Simulation summary

- YbCuSb(11-20) surface (P6_3mc, No. 186), 8.9 Å thick layer: PBEsol (remark: 4f levels left out) IP 3.5 eV
- Pb2RuBiO6(001) surface (P2_1/c, No. 14), 12.5 Å thick layer: HSE06 (remark: not the ground state) IP 5.3 eV
- SnGe3Se3Te(11-20) surface (R3m, No. 160), 4.0 Å thick layer: PBEsol IP 4.8 eV
- Hf2SnSe6, neutral Hf_Sn in a sheet, calculated in a cell of 36 atoms: r2SCAN IP 6.1 eV
- BaCuSbSe3(010) surface (P2_1/m, No. 11), 6.2 Å thick layer: HSE06 IP 4.6 eV
- platinum diselenide (PtSe2) (R-3m, No. 166), sheet, number of layers: 2: rev-vdW-DF2 IP 5.5 eV
- Na2ZnSiSe4(100) surface (I-4, No. 82), 6.7 Å thick layer: HISS IP 6.5 eV
- Sr2V2O7 (C2/m), (110) surface, 11.8 Å film: r2SCAN IP 6.4 eV